Calculated properties

Q: What does transition-state theory on r²SCAN+rVV10 give for the reaction Si-C + HF → Si-F + H-C of one molecule with one Si-C bond in amorphous Si-O-C network in which 9% of the atoms are C and none are H (model stoichiometry Si42C10O64) (one 1.97 Å bond chosen for a low-energy saddle point, first shell 2 O + 2 C around the attacked Si and 4 Si around the leaving C, whose remaining bonds make angles of 84°, 104° and 129° with that bond) (remark: not checked against measurements; the glass is a bond-switching model; no tunnelling or back reaction)?
A: The log₁₀(k_0/s⁻¹) at 900 °C, with the zero-point term absorbed into the prefactor k_0 is 12.5.

Q: What does transition-state theory on r²SCAN+rVV10 give for the reaction Si-F + H2 → Si-H + HF of one molecule with one Si-F bond in fluorinated silica glass (SiOF) at 7 at.% F (simulated as Si36F8O68) (one site selected as typical, initial bond length 1.59 Å, attacked Si linked to 1 F and 3 O, leaving-group F to 1 Si) (remark: not checked against measurements; the glass is a bond-switching model; no tunnelling or back reaction)?
A: The log₁₀(k_0/s⁻¹) at 900 °C, with the zero-point term absorbed into the prefactor k_0 is 9.5.

Q: What does transition-state theory on r²SCAN+rVV10 give for the reaction Si-CH3 + H2O → Si-OH + CH4 of one molecule with one Si-CH3 bond in a-SiCN:H with 39 at.% H (modeled as Si36N22C28H54) (single typical site: bond length 1.87 Å, Si under attack with 2 N and 2 C neighbors, departing C with 3 H and 1 Si neighbors and angles to the bond of 110°, 111° and 113°) (remark: not checked against measurements; the glass is a bond-switching model; no tunnelling or back reaction)?
A: The log₁₀(k_0/s⁻¹) at 25 °C, with the zero-point term absorbed into the prefactor k_0 is 14.2, the log10 of the first-order rate constant in s⁻¹ at 400 °C for a molecule adjacent to the bond is -5.9, the log₁₀ k_eff (effective rate per bond in s⁻¹, equilibrium with 1 bar gas, 400 °C) is -8.6, the log₁₀(k_0/s⁻¹) at 400 °C, with the zero-point term absorbed into the prefactor k_0 is 13.0, the log10 of the first-order rate constant in s⁻¹ at 900 °C for a molecule adjacent to the bond is 1.8 and the log₁₀ k_eff (effective rate per bond in s⁻¹, equilibrium with 1 bar gas, 900 °C) is -2.6.

Q: What does transition-state theory on r²SCAN+rVV10 give for the reaction Si-CH3 + H2O → Si-OH + CH4 of one molecule with one Si-CH3 bond in a-SiC:H (42 at.% H, Si40C44H60) (for one 1.85 Å bond chosen for a low-energy transition state, attacked Si bonded to 4 C, leaving C bonded to 3 H and 1 Si at 105°, 111° and 116° to that bond) (remark: not checked against measurements; the glass is a bond-switching model; no tunnelling or back reaction)?
A: The log₁₀(k_0/s⁻¹) at 25 °C, with the zero-point term absorbed into the prefactor k_0 is 14.0, the log10 of the first-order rate constant in s⁻¹ at 400 °C for a molecule adjacent to the bond is -3.2, the log₁₀ k_eff (effective rate per bond in s⁻¹, equilibrium with 1 bar gas, 400 °C) is -6.6, the log₁₀(k_0/s⁻¹) at 400 °C, with the zero-point term absorbed into the prefactor k_0 is 12.8, the log10 of the first-order rate constant in s⁻¹ at 900 °C for a molecule adjacent to the bond is 3.3 and the log₁₀ k_eff (effective rate per bond in s⁻¹, equilibrium with 1 bar gas, 900 °C) is -1.4.

Q: What does transition-state theory on r²SCAN+rVV10 give for the reaction Si-O + HBr → Si-Br + H-O of one molecule with one Si-O bond in OSG (SiCOH) with a Si-CH2-Si to Si-O-Si ratio of 1:3 (Si32C16O48H32 cell) (attack on Si bonded to 3 O and 1 C, cleaving one 1.64 Å bond to O that bridges 2 Si at 135°, site chosen for low TS energy) (remark: not checked against measurements; the glass is a bond-switching model; rough, as the saddle's unstable mode wasn't resolved; no tunnelling or back reaction)?
A: The log₁₀(k_0/s⁻¹) at 25 °C, with the zero-point term absorbed into the prefactor k_0 is 10.9, the log10 of the first-order rate constant in s⁻¹ at 400 °C for a molecule adjacent to the bond is 3.6, the log₁₀ k_eff (effective rate per bond in s⁻¹, equilibrium with 1 bar gas, 400 °C) is -3.0, the log₁₀(k_0/s⁻¹) at 400 °C, with the zero-point term absorbed into the prefactor k_0 is 11.6, the log10 of the first-order rate constant in s⁻¹ at 900 °C for a molecule adjacent to the bond is 7.2 and the log₁₀ k_eff (effective rate per bond in s⁻¹, equilibrium with 1 bar gas, 900 °C) is 0.6.

Task: estimate the transition-state theory on r²SCAN+rVV10 result for the reaction B-N + H2O → B-OH + H-N of one molecule with one B-N bond in amorphous SiBCN with 8% H (modelled as Si28B24N54C8H10) (at one 1.51 Å bond picked as typical, with the attacked B bonded to 2 N and 1 C, and the leaving N to 1 B and 2 Si at angles of 124° and 140° to the bond) (remark: not checked against measurements; the glass is a bond-switching model; no tunnelling or back reaction).
Answer: log₁₀(k_0/s⁻¹) at 25 °C, with the zero-point term absorbed into the prefactor k_0 14.1, log₁₀(k_0/s⁻¹) at 400 °C, with the zero-point term absorbed into the prefactor k_0 13.1 and log₁₀(k_0/s⁻¹) at 900 °C, with the zero-point term absorbed into the prefactor k_0 12.7

Task: estimate the transition-state theory on r²SCAN+rVV10 result for the reaction Si-H + HF → Si-F + H2 of one molecule with one Si-H bond in Si-rich a-SiN:H with 13 at.% H (Si52N56H16 model) (for one reaction site picked to give a low-energy product, where H bonded to 1 Si is displaced from Si bonded to 1 H and 3 N, breaking a 1.49 Å bond) (remark: not checked against measurements; the glass is a bond-switching model; no tunnelling or back reaction).
Answer: log₁₀(k_0/s⁻¹) at 900 °C, with the zero-point term absorbed into the prefactor k_0 13.5

Task: estimate the transition-state theory on r²SCAN+rVV10 result for the reaction Si-O + HF → Si-F + H-O of one molecule with one Si-O bond in porous organosilica glass (SiCOH) with Me/Si = 2/3 (simulation cell: Si27C18O45H54) (at one 1.63 Å bond in a bridge with Si–O–Si angle 138°, chosen for an energetically low product, nearest neighbours 3 O and 1 C for the attacked Si and 2 Si for the leaving O) (remark: not checked against measurements; the glass is a bond-switching model; the highest of 2 saddles; no tunnelling or back reaction).
Answer: log₁₀(k_0/s⁻¹) at 25 °C, with the zero-point term absorbed into the prefactor k_0 12.9, log10 of the first-order rate constant in s⁻¹ at 400 °C for a molecule adjacent to the bond 3.2, log₁₀ k_eff (effective rate per bond in s⁻¹, equilibrium with 1 bar gas, 400 °C) -0.8, log₁₀(k_0/s⁻¹) at 400 °C, with the zero-point term absorbed into the prefactor k_0 12.2, log10 of the first-order rate constant in s⁻¹ at 900 °C for a molecule adjacent to the bond 6.8 and log₁₀ k_eff (effective rate per bond in s⁻¹, equilibrium with 1 bar gas, 900 °C) 1.9

Q: What does transition-state theory on r²SCAN+rVV10 give for the reaction Si-N + HF → Si-F + H-N of one molecule with one Si-N bond in Si3N4 (amorphous) (one bond selected for low E_TS, r = 1.66 Å, CN(attacked Si) = 4 N, CN(leaving N) = 3 Si, θ(Si–N–Si) = 113° and 121° relative to the bond) (remark: not checked against measurements; a learned potential made the glass; the attacked bond doesn't fully break; no tunnelling or back reaction)?
A: The log₁₀(k_0/s⁻¹) at 25 °C, with the zero-point term absorbed into the prefactor k_0 is 13.6, the log10 of the first-order rate constant in s⁻¹ at 400 °C for a molecule adjacent to the bond is 10.6, the log₁₀ k_eff (effective rate per bond in s⁻¹, equilibrium with 1 bar gas, 400 °C) is 8.1, the log₁₀(k_0/s⁻¹) at 400 °C, with the zero-point term absorbed into the prefactor k_0 is 12.9, the log10 of the first-order rate constant in s⁻¹ at 900 °C for a molecule adjacent to the bond is 11.4 and the log₁₀ k_eff (effective rate per bond in s⁻¹, equilibrium with 1 bar gas, 900 °C) is 7.1.

Task: estimate the transition-state theory on r²SCAN+rVV10 result for the reaction Si-O + H2O → Si-OH + H-O of one molecule with one Si-O bond in a-SiOₓ (x = 1.75, Si40O70 model) (one site chosen for a low-lying TS, d(Si–O) = 1.63 Å, ∠Si–O–Si = 137°, 4 O on the attacked Si, 2 Si on the leaving O) (remark: not checked against measurements; the glass is a bond-switching model; no tunnelling or back reaction).
Answer: log₁₀(k_0/s⁻¹) at 25 °C, with the zero-point term absorbed into the prefactor k_0 12.9, log10 of the first-order rate constant in s⁻¹ at 400 °C for a molecule adjacent to the bond 5.7, log₁₀ k_eff (effective rate per bond in s⁻¹, equilibrium with 1 bar gas, 400 °C) 2.9, log₁₀(k_0/s⁻¹) at 400 °C, with the zero-point term absorbed into the prefactor k_0 12.0, log10 of the first-order rate constant in s⁻¹ at 900 °C for a molecule adjacent to the bond 8.1 and log₁₀ k_eff (effective rate per bond in s⁻¹, equilibrium with 1 bar gas, 900 °C) 4.0

Q: What does transition-state theory on r²SCAN+rVV10 give for the reaction Si-O + HBr → Si-Br + H-O of one molecule with one Si-O bond in amorphous SiO2 (at one 1.6 Å bond picked as typical, with the attacked Si bonded to 4 O, and the leaving O to 2 Si at an angle of 165° to the bond) (remark: not checked against measurements; a learned potential made the glass; the attacked bond doesn't fully break; no tunnelling or back reaction)?
A: The log₁₀(k_0/s⁻¹) at 25 °C, with the zero-point term absorbed into the prefactor k_0 is 10.8, the log10 of the first-order rate constant in s⁻¹ at 400 °C for a molecule adjacent to the bond is -5.1, the log₁₀ k_eff (effective rate per bond in s⁻¹, equilibrium with 1 bar gas, 400 °C) is -8.9, the log₁₀(k_0/s⁻¹) at 400 °C, with the zero-point term absorbed into the prefactor k_0 is 11.5, the log10 of the first-order rate constant in s⁻¹ at 900 °C for a molecule adjacent to the bond is 2.2 and the log₁₀ k_eff (effective rate per bond in s⁻¹, equilibrium with 1 bar gas, 900 °C) is -2.7.

Task: estimate the transition-state theory on r²SCAN+rVV10 result for the reaction Si-CH3 + NH3 → Si-NH2 + CH4 of one molecule with one Si-CH3 bond in low-k organosilicate glass (SiCOH) with a 1:3 CH3:Si ratio (Si30C10O55H30 supercell) (single typical site: bond length 1.83 Å, Si under attack with 3 O and 1 C neighbors, departing C with 3 H and 1 Si neighbors and angles to the bond of 109°, 111° and 112°) (remark: not checked against measurements; the glass is a bond-switching model; no tunnelling or back reaction).
Answer: log₁₀(k_0/s⁻¹) at 25 °C, with the zero-point term absorbed into the prefactor k_0 13.0, log10 of the first-order rate constant in s⁻¹ at 400 °C for a molecule adjacent to the bond -7.5, log₁₀ k_eff (effective rate per bond in s⁻¹, equilibrium with 1 bar gas, 400 °C) -10.7, log₁₀(k_0/s⁻¹) at 400 °C, with the zero-point term absorbed into the prefactor k_0 11.8, log10 of the first-order rate constant in s⁻¹ at 900 °C for a molecule adjacent to the bond 0.3 and log₁₀ k_eff (effective rate per bond in s⁻¹, equilibrium with 1 bar gas, 900 °C) -3.6

Q: What does transition-state theory on r²SCAN+rVV10 give for the reaction Si-N + HF → Si-F + H-N of one molecule with one Si-N bond in a-SiN:H with 20 at.% H (Si44N62H26 model) (for one 1.78 Å bond chosen for a low-energy transition state, attacked Si bonded to 4 N, leaving N bonded to 1 H and 2 Si at 112° and 133° to that bond) (remark: not checked against measurements; the glass is a bond-switching model; the highest of 2 saddles; the attacked bond doesn't fully break; a higher saddle may lie on the way; no tunnelling or back reaction)?
A: The log₁₀(k_0/s⁻¹) at 25 °C, with the zero-point term absorbed into the prefactor k_0 is 11.5, the log10 of the first-order rate constant in s⁻¹ at 400 °C for a molecule adjacent to the bond is 10.1, the log₁₀ k_eff (effective rate per bond in s⁻¹, equilibrium with 1 bar gas, 400 °C) is 7.2, the log₁₀(k_0/s⁻¹) at 400 °C, with the zero-point term absorbed into the prefactor k_0 is 11.9, the log10 of the first-order rate constant in s⁻¹ at 900 °C for a molecule adjacent to the bond is 11.0 and the log₁₀ k_eff (effective rate per bond in s⁻¹, equilibrium with 1 bar gas, 900 °C) is 6.3.

Task: estimate the transition-state theory on r²SCAN+rVV10 result for the reaction Si-N + HF → Si-F + H-N of one molecule with one Si-N bond in amorphous SiOCN with 11 at.% H (Si40O40N18C10H14 model) (attack on Si bonded to 3 O and 1 N, at one 1.73 Å bond chosen for a low-energy TS, the leaving N linked to 1 H and 2 Si with angles of 116° and 116° to that bond) (remark: not checked against measurements; the glass is a bond-switching model; the highest of 2 saddles; no tunnelling or back reaction).
Answer: log₁₀(k_0/s⁻¹) at 25 °C, with the zero-point term absorbed into the prefactor k_0 11.7, log10 of the first-order rate constant in s⁻¹ at 400 °C for a molecule adjacent to the bond 7.2, log₁₀ k_eff (effective rate per bond in s⁻¹, equilibrium with 1 bar gas, 400 °C) 5.6, log₁₀(k_0/s⁻¹) at 400 °C, with the zero-point term absorbed into the prefactor k_0 12.3, log10 of the first-order rate constant in s⁻¹ at 900 °C for a molecule adjacent to the bond 9.5 and log₁₀ k_eff (effective rate per bond in s⁻¹, equilibrium with 1 bar gas, 900 °C) 5.4

Task: estimate the transition-state theory on r²SCAN+rVV10 result for the reaction B-O + H2O → B-OH + H-O of one molecule with one B-O bond in BPSG with an atomic ratio B:P:Si = 3:2:14 (modeled as Si28B6P4O75) (one site chosen for a low-lying TS, bond length 1.37 Å, attacked B neighbors: 3 O, leaving O neighbors: 1 B + 1 Si, B–O–Si angle: 123°) (remark: not checked against measurements; the glass is a bond-switching model; no tunnelling or back reaction).
Answer: log₁₀(k_0/s⁻¹) at 25 °C, with the zero-point term absorbed into the prefactor k_0 15.0, log10 of the first-order rate constant in s⁻¹ at 400 °C for a molecule adjacent to the bond 5.6, log₁₀ k_eff (effective rate per bond in s⁻¹, equilibrium with 1 bar gas, 400 °C) 1.5, log₁₀(k_0/s⁻¹) at 400 °C, with the zero-point term absorbed into the prefactor k_0 14.1, log10 of the first-order rate constant in s⁻¹ at 900 °C for a molecule adjacent to the bond 9.0 and log₁₀ k_eff (effective rate per bond in s⁻¹, equilibrium with 1 bar gas, 900 °C) 2.9

Task: estimate the transition-state theory on r²SCAN+rVV10 result for the reaction Si-OH + H2 → Si-H + H2O of one molecule with one Si-OH bond in amorphous SiO2 with one OH group to six Si (modelled as Si36O75H6) (at one 1.62 Å bond picked as typical, with the attacked Si bonded to 4 O, and the leaving O to 1 H and 1 Si at an angle of 116° to the bond) (remark: not checked against measurements; the glass is a bond-switching model; no tunnelling or back reaction).
Answer: log₁₀(k_0/s⁻¹) at 25 °C, with the zero-point term absorbed into the prefactor k_0 11.7, log10 of the first-order rate constant in s⁻¹ at 400 °C for a molecule adjacent to the bond -4.5, log₁₀ k_eff (effective rate per bond in s⁻¹, equilibrium with 1 bar gas, 400 °C) -11.1, log₁₀(k_0/s⁻¹) at 400 °C, with the zero-point term absorbed into the prefactor k_0 11.5, log10 of the first-order rate constant in s⁻¹ at 900 °C for a molecule adjacent to the bond 2.2 and log₁₀ k_eff (effective rate per bond in s⁻¹, equilibrium with 1 bar gas, 900 °C) -3.7

Task: estimate the transition-state theory on r²SCAN+rVV10 result for the reaction Si-O + HCl → Si-Cl + H-O of one molecule with one Si-O bond in amorphous phosphosilicate with a 1:8 phosphorus-to-silicon atom ratio (represented by Si32P4O74) (scission of a representative 1.63 Å bond, with 4 O around the attacked silicon and 2 Si subtending 156° at the leaving oxygen) (remark: not checked against measurements; the glass is a bond-switching model; the highest of 3 saddles; rough, as the saddle's unstable mode wasn't resolved; a higher saddle may lie on the way; no tunnelling or back reaction).
Answer: log₁₀(k_0/s⁻¹) at 900 °C, with the zero-point term absorbed into the prefactor k_0 11.1

Q: What does transition-state theory on r²SCAN+rVV10 give for the reaction Si-O + H2O → Si-OH + H-O of one molecule with one Si-O bond in a-SiOₓ (x = 1.5, Si44O66 model) (one site picked for a low-lying product, d(Si–O) = 1.63 Å, ∠Si–O–Si = 153°, attacked Si bound to 4 O, leaving O to 2 Si) (remark: not checked against measurements; the glass is a bond-switching model; no tunnelling or back reaction)?
A: The log₁₀(k_0/s⁻¹) at 25 °C, with the zero-point term absorbed into the prefactor k_0 is 13.9, the log10 of the first-order rate constant in s⁻¹ at 400 °C for a molecule adjacent to the bond is 1.7, the log₁₀ k_eff (effective rate per bond in s⁻¹, equilibrium with 1 bar gas, 400 °C) is -1.3, the log₁₀(k_0/s⁻¹) at 400 °C, with the zero-point term absorbed into the prefactor k_0 is 12.9, the log10 of the first-order rate constant in s⁻¹ at 900 °C for a molecule adjacent to the bond is 6.1 and the log₁₀ k_eff (effective rate per bond in s⁻¹, equilibrium with 1 bar gas, 900 °C) is 1.5.